DFT results

Compound; Symmetry; System; expt.; Functional; Remark; Electron effective mass m* [m0]
In8P7As; Cm; -3% biaxial strain in the (010) plane, other dimensions held; -; r²SCAN; -; 0.09
zinc-blende hafnium carbide; -; pressure: 12 GPa; -; PBEsol; doubtful: the gap is so narrow that the bands may be inverted; 0.82
Al3 As5 In2; R3m; (0001) plane strained biaxially by +2%; -; LAK; -; 0.08
lithium niobate; C2/m; uniaxial strain ∥ [010]: +1%; -; PBEsol; doubtful; 3.61
O6 Pb1 Sr2 Zr1; P4/mmm; -; -; r²SCAN; -; 0.23
Cd1 Mg1 S6 Zn4; R3m; (11-20) plane strained biaxially by -1%; -; LDA; -; 0.18
SnZnTe2; R3m; -; -; LDA; -; 0.30
Al1 N3 Sc1 Y1; Imm2; +3.6% biaxial (001) strain at constant perpendicular cell length; -; mBJ; doubtful; 0.43
In6 S5 Te1; -; isolated sheet, -0.75% uniaxial strain along the shortest lattice vector; -; PBEsol; -; 0.23
β-silicon nitride; -; (10-10) plane strained biaxially by -2%; Si3N4 (amorphous): electron mass 0.5 m_e (film, approximate value); PBEsol; -; 0.68
24R-zinc sulfide; -; uniaxial strain ∥ [0001]: -1%; unstrained ZnS (hexagonal (C6v)): electron mass 0.28 m_e (single crystal); PBEsol; -; 0.17
selenium; P3121; +1.5% biaxial (0001) strain at constant perpendicular cell length; -; PBE+D3(BJ); -; 0.11
K1 La1 O6 Sr1 W1; F-43m; -; -; PBE; doubtful; 0.71
Bi2 Co2 Nb1 Sc1; R3m; -; -; LDA; -; 0.93
IGZO; R3m; -; InGaZnO4 (amorphous): electron mass 0.34 m_e; r²SCAN; -; 0.22
AsI3; R-3; -1.6% uniaxial strain along [1-100]; -; rev-vdW-DF2; -; 0.45